(AlBr<sub>3</sub>)2(g) → 2 AlBr<sub>3</sub>(g) by B2GP-PLYP-D3(BJ)//ωB97X-D3(BJ) (remark: not checked against measurements) -> bond cleavage energy at 0 K 1.31 eV
isolated neutral Cr–Hg diatomic system, lab energies for Hg on stationary Cr, classical scattering off the repulsive wall of the lowest electronic state found by scalar-relativistic r2SCAN (remark: not checked against measurements) -> elastic stopping cross section at 486 eV 742 eV Å², elastic stopping cross section at 1457 eV 1370 eV Å², elastic stopping cross section at 4858 eV 2550 eV Å², elastic stopping cross section at 14573 eV 4180 eV Å²
the reaction CCHCCHC* → CCHC* + CHC* on Co(0001) by rev-vdW-DF2 (remark: not checked against measurements) -> ΔE of reaction with adsorbates at infinite separation 0.32 eV
low-density a-InGaZnO<sub>4</sub> (ρ = 5.24 g/cm³), O atom (bonded to 1 Ga and 2 Zn at 1.84 to 1.93 Å), quenched sample no. 2, free of defects by r2SCAN with semicore states (remark: such values missed their lab check; a learned potential made the glass) -> NQCC C_Q for ¹⁷O 4.11 MHz
Si(100)-(2×1), with one OH and one H on each dimer, and every OH on the same side of the row, C atom (bonded to 3 H and C; one of 2 alike) of intact adsorbed AlMe2(OiPr), coverage 0.85 per nm² by HSE06 ΔSCF on r2SCAN+rVV10 geometries (remark: its lab check passed, but had no case like this) -> C 1s binding energy (referenced to the vacuum level of the adsorbate-free surface, calibrated to one measured line) 288.99 eV
a single Ge adatom on graphene by transition-state theory on r2SCAN+rVV10 (remark: this method missed its lab check on barriers; only a scale, as the barrier is under 3 kT) -> adatom hop rate per path along the easy diffusion direction at 25 °C 3.8e+11 s⁻¹, adatom hop rate per path along the easy diffusion direction at 100 °C 4.1e+11 s⁻¹, adatom hop rate per path along the easy diffusion direction at 250 °C 4.5e+11 s⁻¹, adatom hop rate per path along the easy diffusion direction at 400 °C 4.7e+11 s⁻¹
elementary step C<sub>2</sub>H<sub>4</sub>_ad → 2 CH<sub>2</sub>_ad on Si-terminated NiSi<sub>2</sub>(111) by RPBE//rev-vdW-DF2 (remark: the barrier may be too low, as DFT didn't follow the whole path) -> activation energy from the adsorbed reactant 1.79 eV, energy of the activated complex relative to the reactant in the gas phase 1.22 eV
AlAs (space group F-43m), ISF lying in the (111) plane, in a short simulation cell by DFT (r2SCAN) -> expansion normal to the fault plane 0.023 angstrom